DFT-HSE06 run on LuTiO3 (Cc) finished: calculated E_gap = 1.6 eV
DFT-HSE06 run on Sr3ZnSi2 (P2_1/c) finished: calculated E_gap = 1.0 eV
DFT-r2SCAN run on CaV2Al20 (Fd-3m) finished: calculated E_gap = 0.0 eV
DFT-HSE06 run on C17H12ClNO (P-1) finished: calculated E_gap = 3.3 eV
DFT-r2SCAN run on Ca2PaRh2 (C2/c) finished: calculated E_gap = 0.0 eV
DFT-r2SCAN run on BaIrSi (Cmce) finished: calculated E_gap = 0.0 eV
DFT-HSE06 run on CePu2S3 (P-3m1) finished: calculated E_gap = 0.0 eV
DFT-r2SCAN run on SrMg3GeN4 (I41/a) finished: calculated E_gap = 2.8 eV
DFT-HSE06 run on Sr3Ga2P4 (Pnnm) finished: calculated E_gap = 1.2 eV
DFT-HSE06 run on C6H4CsNO3 (P2_1/c) finished: calculated E_gap = 3.8 eV
r2SCAN+rVV10 run on RbSb2Se4 (P-1) finished: calculated E_gap = 1.2 eV
DFT-HSE06 run on Na8ZrP4 (Fd-3m) finished: calculated E_gap = 2.1 eV
r2SCAN+rVV10 run on C4H5AgN4S2 (P-1) finished: calculated E_gap = 3.3 eV
DFT-HSE06 run on C13H9ClN2O2S (P-1) finished: calculated E_gap = 3.3 eV
DFT-HSE06 run on Cs2KNiF6 (I4/mmm) finished: calculated E_gap = 3.0 eV
DFT-r2SCAN run on Sc6GeSe5 (C2/m) finished: calculated E_gap = 0.0 eV